We ran ωB97X-D3(BJ) on the gas-phase addition reaction of RuO4 with BH3 giving RuH(O)3(BH2O) (remark: a species has a lower, rearranged form) and found that its q_Hirshfeld(Ru) in the product is 0.97 e and its q_Hirshfeld(B) in the product is 0.18 e.

When Ru(C6H6) + HCl → RuH(C6H6)Cl (gas phase, oxidative addition) is calculated with ωB97X-D3(BJ), the q_Hirshfeld(Ru) in the product is 0.32 e.

We ran ωB97X-D3(BJ) on Ru(CO)4 + HCl → RuHCl(CO)4 (gas phase, oxidative addition) and found that its q_Hirshfeld(Ru) in the product is 0.24 e.

When RuCl2(CO)2 + NH3 → RuH(NH2)Cl2(CO)2 (gas phase, oxidative addition) is calculated with ωB97X-D3(BJ), the q_Hirshfeld(Ru) in the product is 0.42 e.

When the gas-phase reaction Ru(chd)(CO)2 + SiF(OH)(OSiH3)2 → RuH(OSiF(OSiH3)2)(chd)(CO)2 (second reactant: a molecular model of a silanol beside a fluoride; surface modeled: silica; chd: 1,3-cyclohexadiene) is calculated with ωB97X-D3(BJ) (remark: the path may end in a higher isomer of the product), the q_Hirshfeld(Ru) in the product is 0.37 e.

When the gas-phase oxidative addition Ru(chd)(CO)2 + Si2H6 → Ru(SiH3)2(chd)(CO)2 (chd: 1,3-cyclohexadiene) is calculated with ωB97X-D3(BJ) (remark: the path may end in a higher isomer of the product), the q_Hirshfeld(Ru) in the product is 0.24 e.

When the gas-phase reaction Ru(C6H6) + Si(OH)(NH2)3 → RuH(OSi(NH2)3)(C6H6) (second reactant: a molecular model of a silanol on nitride; surface modeled: silicon nitride) is calculated with ωB97X-D3(BJ), the q_Hirshfeld(Ru) in the product is 0.40 e.